According to r2SCAN-D4//ωB97X-D3(BJ), the reaction BH$_2$I(g) + e⁻ → BH$_2$⁺(g) + I(g) + 2e⁻ (remark: not checked against measurements) has a thermodynamic energy threshold E$_{thr}$ at 0 K of 12.18 eV.
According to PBE0-D3(BJ)//ωB97X-D3(BJ), the gas-phase dissociative ionization e⁻ + GeMe(NH2) → GeMe + NH2⁺ + 2 e⁻ (remark: not checked against measurements) has a thermodynamic energy threshold E$_{thr}$ at 0 K of 14.78 eV.